With rev-vdW-DF2, we obtain for MoCl2* → MoCl* + Cl* on Mo(110) precovered with 6.2 I/nm² (1.12 nm² surface supercell) (remark: this method missed its lab check on clean surfaces' barriers) an activation energy from the adsorbed reactant of 0.44 eV, an activation barrier for the back reaction starting from separately adsorbed products of 0.91 eV and a difference in gas-referenced transition-state energy between the covered and clean surfaces (covered − clean) of 1.70 eV.

With rev-vdW-DF2, we obtain for the reaction Al(CH3)2ClI* → Al(CH3)ClI* + CH3* on Al-terminated θ-CuAl2(001) (remark: this method missed its lab check) an activation energy from the adsorbed reactant of 0.19 eV.

Calculations on the reaction Ta((CH3)3CN)(N(CH3)2)* → Ta((CH3)3CN)* + N(CH3)2* on N-terminated ε-TaN(10-11) with r2SCAN+rVV10//rev-vdW-DF2 (remark: the same calculation in rev-vdW-DF2 missed its lab check; only an estimate, as no saddle converged) yield an activation energy from the adsorbed reactant of 0.66 eV.

With rev-vdW-DF2, we obtain for *HCOO → *CO2 + *H over Ru(0001) (remark: this method missed its lab check) an activation energy from the adsorbed reactant of 0.72 eV.

Calculations on the splitting of surface-bound PO into adsorbed oxygen and phosphorus atoms on Rh(111) with rev-vdW-DF2 (remark: this method missed its lab check) yield an activation energy from the adsorbed reactant of 1.33 eV.

Calculations on the reaction MoCl* → Mo* + Cl* on Si-terminated tetragonal MoSi2(112) precovered with 7.3 Si per nm² (1.24 nm² surface supercell) with optB88-vdW//rev-vdW-DF2 (remark: the same calculation in rev-vdW-DF2 missed its lab check on clean surfaces' barriers; the surface itself rearranges; the layer rearranges into a higher form than its reference, and a lower one may exist; the saddle has no imaginary mode on a rigid slab; the search may have missed a lower arrangement of the layer) yield an activation energy from the adsorbed reactant of 0.34 eV.

With RPBE//rev-vdW-DF2, we obtain for the reaction SiClCH3* → CH3* + SiCl* on Si-terminated NiSi2(111) an activation energy from the adsorbed reactant of 1.35 eV.

Calculations on SiC(ads) → C(ads) + Si(ads) on CoAl(110) with Al/Co termination with optB88-vdW//rev-vdW-DF2 (remark: the same calculation in rev-vdW-DF2 missed its lab check) yield an activation energy from the adsorbed reactant of 0.42 eV.

Calculations on the reaction TiCp2* → Ti(Cp)* + (Cp)* on Si-terminated C54-TiSi2(111) with r2SCAN+rVV10//rev-vdW-DF2 (remark: the same calculation in rev-vdW-DF2 missed its lab check; DFT didn't follow the whole path) yield an activation energy from the adsorbed reactant of 1.06 eV.

With optB88-vdW//rev-vdW-DF2, we obtain for the reaction O2* → 2 O* on Ir(111) precovered with 1.9 CH2CHCH2 per nm² (1.03 nm² cell) (remark: the same calculation in rev-vdW-DF2 missed its lab check on clean surfaces' barriers) an activation energy from the adsorbed reactant of 0.06 eV, an activation barrier for the back reaction starting from separately adsorbed products of 2.26 eV and a difference in gas-referenced transition-state energy between the covered and clean surfaces (covered − clean) of -0.21 eV.

Calculations on the reaction ScBr* → Sc* + Br* on Al/Sc-terminated Al3Sc(111) precovered with 12.1 N per nm² (1.16 nm² surface supercell) with r2SCAN+rVV10//rev-vdW-DF2 (remark: the same calculation in rev-vdW-DF2 missed its lab check on clean surfaces' barriers; the surface itself rearranges; the layer rearranges into a higher form than its reference, and a lower one may exist; the layer has a lower arrangement that the search missed; the barrier may be too high, as the path starts above the reactants' lowest state; the saddle has no imaginary mode on a rigid slab; may include a further rebuilding of the surface) yield an activation energy from the adsorbed reactant of 0.88 eV.

Calculations on the dissociation of adsorbed CoH into adsorbed Co and H on Si-terminated CoSi2(111) with rev-vdW-DF2 (remark: this method missed its lab check) yield an activation energy from the adsorbed reactant of 0.19 eV.

Calculations on the elementary step CH3NCC(CH2)O* → CH3NC* + CH2CO* on Ni-terminated δ-phase Ni2Si(100) (b < a < c setting) with rev-vdW-DF2 (remark: this method missed its lab check) yield an activation energy from the adsorbed reactant of 1.02 eV.

Calculations on Me-amd transfer from adsorbed Al(CH3CH(CH2)CH3)2(Me-amd) to the Al/Ni-terminated NiAl(110) surface (leaving adsorbed Al(CH3CH(CH2)CH3)2) (Me-amd: N,N'-dimethylacetamidinate) with r2SCAN+rVV10//rev-vdW-DF2 (remark: the same calculation in rev-vdW-DF2 missed its lab check) yield an activation energy from the adsorbed reactant of 0.12 eV and a saddle-point energy with respect to the gaseous reactant of -1.55 eV.